| Crystal | System | Theory | Result |
|---|---|---|---|
| first transition state in the aqueous cleavage of the B-N bond of B(NH2)(OH)-NHB(NH2)2 (a cluster model of boron nitride) by water | 3 further explicit waters, in pure water, associative path; at this point: B-O forms | B3LYP-D4/C-PCM | distance between the central B and the leaving N 1.461 Å; absolute value of the imaginary frequency 221 1/cm; incipient B–O bond length 1.939 Å; angle between the forming bond and the leaving-group bond 106 deg |
| the reactant complex of the gas-phase ligand exchange Sb(N(CH3)2)3 + BH3 → SbH(N(CH3)2)2 + BH2N(CH3)2 | singlet | ωB97X-D3(BJ) | separation of the boron and nitrogen atoms between which the reaction forms a bond 1.62 Å; Mayer bond order of the B–N bond formed in the reaction 0.70 |
| second transition state in the aqueous cleavage of the B-N bond of B(NH2)2-NHB(NH2)2 (a cluster model of boron nitride) by HF with H3O⁺ | 3 further explicit waters, etchant at 1 mol/L, its parts already together, associative path; at this point: H transfer | B3LYP-D4/C-PCM | distance between the central B and the leaving N 1.501 Å; absolute value of the imaginary frequency 926 1/cm |